First-principles data

thermal-mode ALD of CoSi$_2$, step 1 Co(CH$_2$CHCH$_2$)(CO)$_3$, step 2 SiH$_4$, on the Si-terminated CoSi$_2$(111) growth surface, doses: 10 Pa for 2 s then 100 Pa for 10 s, with 5 s purges; a mean-field microkinetic model on optB88-vdW//rev-vdW-DF2 (worse than guessing on published processes) (remark: this model missed its lab check; growth from the precursor alone may be false; the model has no sink for the precursor's carbon, so any that stays limits growth; no growth of CoSi2, with solid C favoured; that may be false, as this functional puts deposition too far uphill; not yet steady); net Co growth per cycle at 100 °C: 0.053 atoms/nm²; net Si growth per cycle at 100 °C: 0.10 atoms/nm²
thermal atomic layer deposition of CoSi on Co/Si-terminated CoSi(100) using Co(Me-amd)2 followed by SiH$_2$I$_2$, doses: 10 Pa for 2 s then 100 Pa for 10 s, with 5 s purges, Me-amd: N,N'-dimethylacetamidinate; a mean-field microkinetic model on RPBE//rev-vdW-DF2 (worse than guessing on published processes) (remark: this model missed its lab check; growth from the precursor alone may be false; the precursor already loosens a ligand as it lands; the model has no sink for the precursor's carbon, so any that stays limits growth; some by-products' volatility is assumed; unlimited, CVD-like growth from an endless supply of gas, off the film's composition, with solid C favoured; the amount may depend on the film's assumed reach); net Co growth per cycle at 200 °C: 180 atoms/nm²; net Si growth per cycle at 200 °C: 360 atoms/nm²